DFT results

r2SCAN run on AlGaGe2Mn2 (Imma, No. 74) finished: cell volume per atom = 15 Å3/atom
PET-OMAD-S (machine-learned potential) run on CuRhSb2Sr (P4/nmm, No. 129) finished: cell volume per atom = 22 Å3/atom
r2SCAN run on Co2Hf3Nb (P4/mmm, No. 123) finished: cell volume per atom = 17 Å3/atom
PET-MAD-S 1.6 (machine-learned potential) run on AlCa6Mg5 (Immm, No. 71) finished: cell volume per atom = 30 Å3/atom
MACE-MPA-0 (machine-learned potential) run on ScAu4 (I4/m) finished: cell volume per atom = 18 Å3/atom
EAM (force field) run on Al6Cu (Fmmm, No. 69) finished: cell volume per atom = 16 Å3/atom
PBEsol run on Al8As7B2P2Sb (Pm, No. 6) finished: cell volume per atom = 21 Å3/atom
r2SCAN run on CdSSe4Zn4 (I-4m2, No. 119) finished: cell volume per atom = 23 Å3/atom
r2SCAN run on Mg2HgSe2Te (Cmc21) finished: cell volume per atom = 29 Å3/atom
r2SCAN run on In2Se6Zn3 (R3, No. 146) finished: cell volume per atom = 26 Å3/atom
EAM (force field) run on AlCu3Pt4 (C2/m, No. 12) (remark: doubtful: it relaxed to a cell whose proportions differ from the given one's by over 8%) finished: cell volume per atom = 13 Å3/atom
PBEsol run on Cr2WPt (Ama2) finished: cell volume per atom = 13 Å3/atom
PBEsol run on As3GaIn3N (P1, No. 1) finished: cell volume per atom = 23 Å3/atom
PBEsol run on Cd2Ge2PBi2As (C2) finished: cell volume per atom = 28 Å3/atom
HSEsol run on Na2LaSbS4 (P2/m) finished: cell volume per atom = 24 Å3/atom
MACE-MPA-0 (machine-learned potential) run on GePtRu3Si3 (P4mm, No. 99) finished: cell volume per atom = 13 Å3/atom